Simulation summary

We ran r²SCAN+rVV10//rev-vdW-DF2 on the reaction Ru(dmbd)(CO)3* → Ru(dmbd)(CO)2* + CO* on Ru(10-15) precovered with 5.9 NH per nm² (1.69 nm² cell, dmbd: 2,3-dimethylbutadiene) (remark: the same calculation in rev-vdW-DF2 missed its lab check on clean surfaces' barriers; the barrier may be far too high, as the path may not begin at the reactant's lowest pose; the layer rearranges into a higher form than its reference, and a lower one may exist; the search may have missed a lower arrangement of the layer; the barrier may be far too high, as the top wasn't joined to the reactant; no saddle, as the path falls straight to the products) and found that its apparent barrier along the proposed path, referenced to the gas-phase reactant is -2.97 eV. We ran r²SCAN+rVV10//rev-vdW-DF2 on the reaction Al(C2H5)3* → Al(C2H5)2* + C2H5* on Al/Co-terminated CoAl(110) precovered with 2.2 CH2CHCH2 per nm² (0.91 nm² cell) (remark: the same calculation in rev-vdW-DF2 missed its lab check on clean surfaces' barriers; no saddle, as the path falls straight to the products; the slab's lower magnetic state isn't used; the top lies below the separated reactants or products) and found that its apparent barrier along the proposed path, referenced to the gas-phase reactant is -1.31 eV. We ran RPBE//rev-vdW-DF2 on the reaction Co(tmeda)Cl2* → Co(tmeda)Cl* + Cl* on Si-terminated CoSi2(111) precovered with 8.1 H per nm² (1.49 nm² cell, tmeda: tetramethylethylenediamine) (remark: the layer has a lower arrangement that the search missed; the barrier may be far too high, as the path may not begin at the reactant's lowest pose; the barrier may be far too high, as the top wasn't joined to the reactant; no saddle, as the path falls straight to the products) and found that its apparent barrier along the proposed path, referenced to the gas-phase reactant is 0.00 eV. When the bond-breaking step MoO₂Cl₂* → MoO₂Cl* + chlorine adatom on molybdenum (321) with a preadsorbed CH₃ density of 7.2 nm⁻² (in-plane cell area 1.11 nm²) is calculated with rev-vdW-DF2 (remark: this method missed its lab check on clean surfaces' barriers; the barrier may be too high, as the path starts above the reactants' lowest state; the layer rearranges into a higher form than its reference, and a lower one may exist; the search may have missed a lower arrangement of the layer; no saddle was found on the path), the apparent barrier along the proposed path, referenced to the gas-phase reactant is -3.27 eV. We ran r²SCAN+rVV10//rev-vdW-DF2 on the reaction AlH3(N(CH3)3)* → AlH3* + N(CH3)3* on Al/Ir-terminated IrAl(110) precovered with 9.8 F per nm² (1.02 nm² cell) (remark: the same calculation in rev-vdW-DF2 missed its lab check on clean surfaces' barriers; the layer has a lower arrangement that the search missed; the surface itself rearranges; counts from the reactant's rearranged layer; the search may have missed a lower arrangement of the layer; may include a further rebuilding of the surface; no saddle was found on the path) and found that its apparent barrier along the proposed path, referenced to the gas-phase reactant is -4.50 eV. We ran optB88-vdW//rev-vdW-DF2 on SiCl₄* dissociation into SiCl₃* and Cl* on Si-terminated Mo₃Si(110) with 14.8 preadsorbed F atoms per nm² (in-plane cell area 1.35 nm²) (remark: the same calculation in rev-vdW-DF2 missed its lab check on clean surfaces' barriers; the layer has a lower arrangement that the search missed; the barrier may be too high, as the path starts above the reactants' lowest state; the surface itself rearranges; the layer rearranges into a higher form than its reference, and a lower one may exist; may include a further rebuilding of the surface; no saddle was found on the path) and found that its apparent barrier along the proposed path, referenced to the gas-phase reactant is 1.66 eV. When the reaction AlH3(N(CH3)3)* → AlH2(N(CH3)3)* + H* on Al-terminated Al3Ti(110) precovered with 10.0 Cl per nm² (in-plane cell area 1.4 nm²) is calculated with optB88-vdW//rev-vdW-DF2 (remark: the same calculation in rev-vdW-DF2 missed its lab check on clean surfaces' barriers; the layer has a lower arrangement that the search missed; the surface itself rearranges; the layer rearranges into a higher form than its reference, and a lower one may exist; may include a further rebuilding of the surface; any barrier to entering the layer is left out; no saddle, and the path may rise further), the apparent barrier along the proposed path, referenced to the gas-phase reactant is -0.77 eV. When splitting of molecularly adsorbed I2 into 2 I adatoms on Al/Rh-terminated RhAl(110) is calculated with rev-vdW-DF2 (remark: this method missed its lab check; no saddle, as the path falls straight to the products; a reactant or product has no intact minimum), the apparent barrier along the proposed path, referenced to the gas-phase reactant is -1.55 eV.